DFT results

## bare Mo(110) surface, MoCl5 adsorbed on a full inhibitor layer of diethyl disulfide (bound by Et2S2 → 2 C2H5S*; 2.6 per nm²), less one molecule per cell,, 1.54 nm² cell
rev-vdW-DF2//r2SCAN+rVV10 results
remark: not checked against measurements; the inhibitors move aside, over an unknown barrier
energy change on adsorption of the intact molecule (negative if bound): -6.14 eV

## wurtzite Al0.67Sc0.33N with Ga on 8.33% of the cation sites, stress-free, one quasi-random Al28Sc16Ga4N48 cell, uniform polarization reversal through the layered hexagonal structure
GGA-PBEsol results
remark: the same calculation in r2SCAN+rVV10 missed its lab check; real films switch at far lower fields
theoretical intrinsic coercivity from the steepest slope of the polarization-reversal path, forward: 10.0 MV/cm
intrinsic E_c from the steepest slope of the path (backward): 10.2 MV/cm

## O-bound (ethylcyclopentadienyl)ruthenium fragment from the reaction of (EtCp)2Ru with surface O-H (byproduct EtCpH) on amorphous TiO2 having 4.1 OH per nm², reaction Ru(EtCp)* + H2 → RuH* + EtCpH, 1.46 nm² cell
optB88-vdW//r2SCAN+rVV10 results
remark: not checked against measurements; one patch of a glass that a learned potential made; other bonds change too
reaction energy with the products still adsorbed, referenced to the separated reactants: -0.15 eV
ΔE_rxn (separated reactants → separated products): 2.19 eV
ΔE_des (gaseous product): 2.34 eV

## single Sb atom on freestanding monolayer 1H-MoS2 with one Mo and three adjacent S atoms removed from the upper face
r2SCAN+rVV10 results
remark: not checked against measurements; leaving the opening costs more
through-layer migration barrier for an atom landing on the upper face, relative to its landing site: 1.13 eV
energy barrier for penetration through the sheet from below, measured from the landing site: 1.00 eV

## a-In–Ga–Zn–O with cation ratio In:Ga:Zn = 3:1:2, In atom (bonded to 5 O; 3.20 Å from the defect) at interstitial H (charge -1; as a hydroxyl; nearest metals In at 2.4 Å, In at 2.5 Å, Ga at 2.6 Å, Zn at 2.7 Å and Zn at 2.8 Å)
HSE06 on r2SCAN geometries results
remark: such values missed their lab check, which had only other elements; a learned potential made the glass; metals trap two of the electrons, and in HSE06 such forms are almost never as stable as charge +1
C_Q(¹¹⁵In): -185 MHz

## rhombohedral ordered PbZr0.5Ti0.5O3 [No. 160], vanadium at the zirconium position
r2SCAN with HSE06 band edges results
remark: a further charge may be stable; this method missed its lab check
q_max (stable charge states): 1 e
lowest stable charge state: -2 e

## orthorhombic antipolar Hf0.5Zr0.5O2 (space group No. 61, Pbca) containing gadolinium on 6.25% of its cation sites and charge-balancing oxygen vacancies on 1.56% of its O sites, stress-free, one quasi-random Hf15Zr15Gd2O63 cell
r2SCAN+rVV10 results
effective coordination number around Gd: 6.4
mean bond length around Gd: 2.291 Å
effective coordination number around Hf: 6.8
mean bond length around Hf: 2.133 Å
effective coordination number around Zr: 6.7
mean bond length around Zr: 2.146 Å

## low-density a-InGaZnO4 (ρ = 5.53 g/cm³), O atom (neighbours Ga at 1.82 Å (which has 3 O), Zn at 1.91 Å (4 O), Zn at 1.91 Å (4 O); 3.28 Å from the defect) at an O vacancy (charge +1; the missing O was bonded to 1 Ga and 2 Zn; nearest metals Ga at 1.8 Å, Zn at 1.9 Å, Zn at 2.2 Å, Zn at 3.2 Å and Zn at 3.5 Å)
r²SCAN results
remark: a learned potential made the glass; this form is never the stable one in HSE06
s contribution to the local spin moment in the PAW sphere: 0.008 electrons
p-orbital spin population in the atom's PAW sphere: 0.060 electrons

## wurtzite gallium nitride, gold interstitial defect (Au_i), net spin 0 μB at charge +1 and 1 μB at charge 0, in a metastable form at charge +1
HSE results
(+/0) donor level above the valence band: 2.93 eV
(+/0) donor level below the conduction band: 0.29 eV

## a-In–Ga–Zn–O with cation ratio In:Ga:Zn = 2:1:1, Ga atom (bonded to 5 O; 2.42 Å from the defect) at an O vacancy (charge +2; the missing O was bonded to 2 In, 1 Ga and 1 Zn; nearest metals In at 2.1 Å, Zn at 2.4 Å, Ga at 2.4 Å, In at 2.7 Å and In at 3.5 Å)
r²SCAN results
remark: not checked against measurements; a learned potential made the glass; the structure isn't a minimum in HSE06; without the cell's charged background, about 0.2 eV higher per unit of positive charge; with the core hole its sign may differ
initial-state ΔBE(Ga 1s) vs. the Ga mean in the defect-free film: 0.40 eV
initial-state Ga 1s core-level binding energy shift relative to the same atom in the defect-free structure: 0.26 eV

## gas-phase EI fragmentation W(N2) + e⁻ → [N2]⁺ + W + 2e⁻
PBE0-D3(BJ)//ωB97X-D3(BJ) results
remark: not checked against measurements; includes a large, rough spin-orbit shift; a ground state's spin is unsure
thermodynamic threshold (T = 0 K): 16.26 eV

## gas-phase reaction BH2OH → BHO + H2
ωB97M-V//PBE0-D3(BJ) results
remark: this method missed its lab check on main-group barriers
Eyring activation enthalpy at 298 K (single step): 234.2 kJ mol⁻¹